First-principles data

Ca1 Rh2 Sc1 (P4/mmm) / r2SCAN meta-GGA / crystallographic density D_x: 6.69 g cm⁻³ / energy relative to competing phases: 20 meV atom⁻¹ / atomization energy per atom: 4.97 eV per atom / total density of states (TDOS) at E_F: 0.34 per eV per atom
KAu3Ga4 (P4/mmm) / r2SCAN+rVV10 / crystallographic density D_x: 9.07 g cm⁻³ / energy relative to competing phases: 49 meV atom⁻¹ / atomization energy per atom: 3.31 eV per atom / total density of states (TDOS) at E_F: 0.35 per eV per atom